Computed values

r2SCAN run on B in place of Si at the (101) twin boundary in C54-phase TiSi2, 1.24 at./nm² of solute, a < b < c finished: shortest B–Si interatomic distance = 2.32 angstrom, shortest B–Ti interatomic distance = 2.40 angstrom, Bader charge on the boron solute = -0.98 e, increase in normal expansion over the pure, solute-free grain boundary = -0.08 angstrom